Calculated properties

DFT (PBE) run on CoPS [Pmn21] finished: net magnetization = 0.00 μ_B/atom
DFT (r2SCAN) run on Zr3V3Si2B [P-62m] finished: net magnetization = 0.00 μ_B/atom
DFT (r2SCAN) run on Ra2MnO4 [Fmm2] finished: net magnetization = 0.00 μ_B/atom
optB86b-vdW run on SnGe2As3 [C2/m] finished: net magnetization = 0.00 μ_B/atom